Simulation summary

## BiSbTe2 in P3m1, Pb replacing Sb (site 3 of 3), 1 out of 9
DFT-PBE results
remark: doubtful
total spin magnetic moment of the cell: 0.429 Bohr magnetons
largest atomic spin magnetic moment: 0.040 Bohr magnetons

## Bi6Te5Se in P3m1, neutral Bi vacancy (site 6 of 6), 36-site supercell
PBE+D3(BJ) results
remark: doubtful: the moment doesn't fit the electron count, so bands are partly filled on this k-mesh
total spin magnetic moment of the cell: 0.875 Bohr magnetons
largest atomic spin magnetic moment: 0.080 Bohr magnetons

## β-magnesium chloride in P-3m1, Au replacing Mg, 1 out of 9
r2SCAN+rVV10 results
total spin magnetic moment of the cell: 1 Bohr magnetons
largest atomic spin magnetic moment: 0.466 Bohr magnetons

## CaMg14Mn in Amm2, neutral C in an interstitial position, 32-site supercell
DFT-PBEsol results
remark: doubtful
total spin magnetic moment of the cell: 6.732 Bohr magnetons

## chalcopyrite zinc germanium phosphide, neutral P vacancy, 32-site supercell
LAK results
total spin magnetic moment of the cell: 1 Bohr magnetons
largest atomic spin magnetic moment: 0.152 Bohr magnetons

## Sn3Ge2SiN8 in Pm, S replacing N (site 1 of 8), x_S = 6.25%
DFT (LDA) results
remark: doubtful: the moment doesn't fit the electron count, so bands are partly filled on this k-mesh
total spin magnetic moment of the cell: 0.583 Bohr magnetons
largest atomic spin magnetic moment: 0.062 Bohr magnetons

## cesium dihydrogen phosphate (CsH2PO4) in P21/m, Si replacing P, 1 out of 4
PBE+D3 results
remark: doubtful
total spin magnetic moment of the cell: 0.000 Bohr magnetons
largest atomic spin magnetic moment: 0.000 Bohr magnetons

## MnSb2Se4 in C2/m, Ti replacing Sb (5-fold site), x_Ti = 25%
rev-vdW-DF2 results
remark: doubtful: the moment doesn't fit the electron count, so bands are partly filled on this k-mesh
total spin magnetic moment of the cell: 8.807 Bohr magnetons
largest atomic spin magnetic moment: 4.111 Bohr magnetons

## ordered WSe1.25S0.75 in Cm, Bi replacing S (site 1 of 3), 1 out of 6
PBE0 results
remark: doubtful
total spin magnetic moment of the cell: 0.000 Bohr magnetons
largest atomic spin magnetic moment: 0.000 Bohr magnetons

## wurtzite aluminum phosphide, neutral native P interstitial, 36-site supercell
DFT-r2SCAN results
remark: doubtful
total spin magnetic moment of the cell: 0.500 Bohr magnetons
largest atomic spin magnetic moment: 0.079 Bohr magnetons

## low cristobalite (silica), Ga replacing Si, x_Ga = 25%
DFT-PBEsol results
remark: doubtful
total spin magnetic moment of the cell: 0.001 Bohr magnetons
largest atomic spin magnetic moment: 0.001 Bohr magnetons

## Al6PAs4Sb in P3m1, neutral As vacancy (site 3 of 4), 48-site supercell
DFT-PBEsol results
remark: doubtful
total spin magnetic moment of the cell: 0.461 Bohr magnetons
largest atomic spin magnetic moment: 0.077 Bohr magnetons